Computed values

When an isolated system of one neutral aluminum atom and one neutral indium atom (lowest state identified, atoms colliding head-on, vs. initial relative kinetic energy) is calculated with scalar-relativistic ωB97M-V (remark: not checked against measurements), the minimum internuclear distance at a collision energy of 1 eV is 2.012 Å, the minimum internuclear distance at a collision energy of 3 eV is 1.855 Å, the minimum internuclear distance at a collision energy of 10 eV is 1.590 Å, the minimum internuclear distance at a collision energy of 30 eV is 1.304 Å, the minimum internuclear distance at a collision energy of 100 eV is 1.015 Å and the minimum internuclear distance at a collision energy of 300 eV is 0.781 Å.

We ran scalar-relativistic ωB97M-V on an isolated system of one neutral rubidium atom and one neutral bismuth atom (lowest state identified, atoms colliding head-on, vs. initial relative kinetic energy) (remark: not checked against measurements; lacks spin-orbit coupling, which matters here) and found that its minimum internuclear distance at a collision energy of 1 eV is 2.496 Å, its minimum internuclear distance at a collision energy of 3 eV is 2.246 Å, its minimum internuclear distance at a collision energy of 10 eV is 1.915 Å, its minimum internuclear distance at a collision energy of 30 eV is 1.606 Å and its minimum internuclear distance at a collision energy of 100 eV is 1.271 Å.

We ran scalar-relativistic LDA on an isolated system of one neutral zirconium atom and one neutral palladium atom (lowest state identified, atoms colliding head-on, vs. initial relative kinetic energy) (remark: not checked against measurements) and found that its minimum internuclear distance at a collision energy of 1 eV is 1.701 Å, its minimum internuclear distance at a collision energy of 3 eV is 1.649 Å, its minimum internuclear distance at a collision energy of 10 eV is 1.528 Å, its minimum internuclear distance at a collision energy of 30 eV is 1.357 Å, its minimum internuclear distance at a collision energy of 100 eV is 1.125 Å and its minimum internuclear distance at a collision energy of 300 eV is 0.908 Å.

When an isolated system of one neutral magnesium atom and one neutral selenium atom (lowest state identified, atoms colliding head-on, vs. initial relative kinetic energy) is calculated with scalar-relativistic Hartree-Fock (remark: not checked against measurements), the minimum internuclear distance at a collision energy of 1 eV is 1.918 Å, the minimum internuclear distance at a collision energy of 3 eV is 1.758 Å, the minimum internuclear distance at a collision energy of 10 eV is 1.518 Å, the minimum internuclear distance at a collision energy of 30 eV is 1.228 Å, the minimum internuclear distance at a collision energy of 100 eV is 0.915 Å and the minimum internuclear distance at a collision energy of 300 eV is 0.691 Å.